First-principles data

## RbMg4Sb3 (R-3m), In substituting for Mg (4-fold site), 1 in 16
DFT-HSE06 results
substitution energy: 1.28 eV

## α-AgGaO2, Ag-site vanadium, 1-in-7 replacement
DFT (LDA) results
remark: doubtful: it includes the strain energy of another functional's geometry
substitution energy: 0.60 eV

## D019 GaMn3, Ga-site vanadium, 1-in-6 replacement
rMS-RPBEl results
remark: not the ground state; doubtful: it includes the strain energy of another functional's geometry
substitution energy: 0.32 eV

## Ca2GeSi3Zn4 (C222), Si-site Ga (5-fold site), 1-in-9 replacement
PET-OMat-S (machine-learned potential) results
substitution energy: 0.00 eV

## B20 RuSi, Ru-site Te, 1-in-16 replacement
DFT-HSE06 results
remark: doubtful: it includes the strain energy of another functional's geometry
substitution energy: 6.51 eV

## h-O3W (P6_3/mcm), O-site S (next to 1 W), 1-in-18 replacement
r²SCAN+rVV10 results
substitution energy: 3.24 eV

## Sc4PtPd2Zn (R-3m), Hf substituting for Sc (14-fold site), 1 in 16
r²SCAN+SOC results
remark: doubtful: it includes the strain energy of another functional's geometry
substitution energy: 0.58 eV

## Cu4InSb (F-43m), Pb substituting for Sb, 1 in 4
SG4 results
substitution energy: 0.21 eV

## As2BiSc4 (P2_1/m), Bi-site Sb, 1-in-4 replacement
SevenNet-0 (machine-learned potential) results
remark: doubtful: it relaxed to a cell whose proportions differ from the given one's by over 8%
substitution energy: -0.59 eV

## InPd2Sr5 (Fmmm), Sr-site Ba (3-fold site), 1-in-20 replacement
DFT-PBEsol results
substitution energy: 0.10 eV

## ThPbI6 (P-31c), Cl substituting for I, 1 in 24
DFT-HSE06 results
remark: doubtful: it includes the strain energy of another functional's geometry
substitution energy: -0.88 eV

## YRhZn4 (F-43m), La substituting for Y, 1 in 4
DFT (LDA) results
remark: doubtful: it includes the strain energy of another functional's geometry
substitution energy: 0.99 eV

## MgLa2CoC (P4/mmm), P substituting for C, 1 in 6
BEEF-vdW results
remark: doubtful: it includes the strain energy of another functional's geometry
substitution energy: -1.61 eV

## GaNb6Ti (Amm2), Ti-site Ta, 1-in-4 replacement
DFT-HSE06 results
substitution energy: 0.05 eV

## CoSiTa (F-43m), Ta-site Zr, 1-in-8 replacement
DFT-PBEsol results
substitution energy: 0.21 eV

## BC4LiN4 (P-43m), B-site Ge, 1-in-4 replacement
PET-OMat-S (machine-learned potential) results
substitution energy: 3.25 eV

## BiIn4Te2 (I4_1/amd), Bi-site Sn, 1-in-4 replacement
DFT-r2SCAN results
remark: doubtful
substitution energy: 0.21 eV

## wurtzite-stannite Cu2GeS4Zn (Pmn2_1), Zn-site vanadium, 1-in-4 replacement
PET-OMat-S (machine-learned potential) results
substitution energy: 0.71 eV

## Ag2Al2SSe3 (C2), S-site P, 1-in-4 replacement
SCAN+rVV10 results
remark: doubtful: it includes the strain energy of another functional's geometry
substitution energy: 2.00 eV

## In2S2Se2Zn (P1), S-site P (site 2 of 2), 1-in-10 replacement
DFT-PBEsol results
substitution energy: 2.05 eV

## AsGaInP (P-4m2), P-site Se (next to 4 In), 1-in-8 replacement
MACE-MPA-0+D3(BJ) (machine-learned potential) results
substitution energy: -0.47 eV

## NbCo2 (Fd-3m), Au substituting for Nb, 1 in 8
DFT-HSE06 results
remark: doubtful: it includes the strain energy of another functional's geometry
substitution energy: -10.61 eV

## Ga8S3SeTe4 (Pm), Te-site P (site 4 of 4), 1-in-8 replacement
r²SCAN+D4 results
substitution energy: 1.05 eV

## La2PdZn (P2_1/m), Zn-site Al, 1-in-8 replacement
optB88-vdW results
remark: doubtful: it includes the strain energy of another functional's geometry
substitution energy: 0.04 eV

## L12 InPt3 (Pm-3m), In-site Ca, 1-in-8 replacement
rMS-RPBEl results
remark: doubtful: it includes the strain energy of another functional's geometry
substitution energy: -0.31 eV

## Ni, substitutional Ta, 1-in-27 replacement
DFT-r2SCAN results
remark: doubtful
substitution energy: -0.67 eV

## Ti2CrCo (Fm-3m), Mn substituting for Ti, 1 in 16
DFT-r2SCAN results
remark: doubtful
substitution energy: -0.14 eV

## sillimanite (Al2O5Si), Al-site Cr (6-fold site), 1-in-8 replacement
DFT-r2SCAN results
substitution energy: 2.38 eV

## Se2Te, Se-site Cl in a sheet, 1-in-24 replacement
DFT-PBEsol results
substitution energy: -0.18 eV

## ordered PbS0.5Se0.5 (Pm), S-site Te (site 1 of 3), 1-in-12 replacement
r²SCAN+rVV10 results
substitution energy: 0.61 eV

## AlBCu2S4 (I-4), Al-site Zn, 1-in-4 replacement
SevenNet-l3i5 (machine-learned potential) results
substitution energy: 1.05 eV

## Ga3In2P4Sb (Cm), P-site Se (site 4 of 4), 1-in-12 replacement
DFT-HSE06 results
substitution energy: 0.42 eV